First-principles data

* Hf4Pd (space group Fmmm), on the lattice of Ta4Pd: r2SCAN meta-GGA mean density of states in a window of roughly ±0.2 eV centred on EF 1.132 states/eV per atom
* trigonal AlAgBaF₆ (space group No. 149), at 6 GPa: HSE06 hybrid DFT theoretical lowest direct bandgap 5.171 eV, median of the energy distribution of optical transitions 16.91 eV
* monoclinic NiPd₂Ti₅Si₈ (space group No. 6), +2% isotropic strain within the (001) plane: r2SCAN meta-GGA distance from Ni to its farthest first-shell neighbor 2.527 angstrom, strain perpendicular to the (001) plane -1.698 %
* hexagonal Co₆ZrP₄ (space group No. 187): SevenNet-0 (machine-learned potential) compression modulus 194 GPa